| Formula | Symmetry | System | Method | Remark | Energy of substitution [eV] |
|---|---|---|---|---|---|
| MgZr2Ir3 | #123 | substitutional Pt on the Ir site (next to 6 Ir, 4 Mg and 4 Zr), 1 in 12 | LDA | doubtful: it includes the strain energy of another functional's geometry | -0.30 |
| MgMnPt2 | #123 | substitutional Mo on the Mn site, 1 in 8 | OFR2 | not the ground state; doubtful: it includes the strain energy of another functional's geometry | 1.87 |
| TaNb3As2P2 | P1 | W substituting for Nb (next to 2 As and 4 P), 1 in 9 | vdW-DF-cx | doubtful: it includes the strain energy of another functional's geometry | 1.32 |
| Hf3InN2 | #194 | substitutional Si on the In site, 1 in 6 | r2SCAN | - | -0.10 |